{"compound": "hydroxylated (101) face of α-cristobalite SiO₂ with 4.9 OH nm⁻² present as single silanols", "system": "band of the torsion of OH bonded to Si (one mode per cell) at the reacting site after the step O-H* + Mo(NtBu)2(NMe2)2 → O-Mo(NtBu)2(NMe2)* + HNMe2, supercell cross-section 1.6 nm²", "method": "PBEsol", "remark": "not checked against measurements; the product may have lower forms; rough, from few k-points", "infrared intensity per cell, sum of the two in-plane polarizations [km/mol]": 3.5}
{"compound": "(2×1) Si(001) with H termination everywhere else", "system": "band of the rock of NH2 bonded to Ge (one mode per cell) at the reacting site after the step NH3(g) → NH2* + H* (at the two atoms of one dimer (bare Ge and bare Ge)), supercell cross-section 2.4 nm²", "method": "PBEsol", "remark": "not checked against measurements; the product may have lower forms", "out-of-plane IR intensity per cell [km/mol]": 0.0}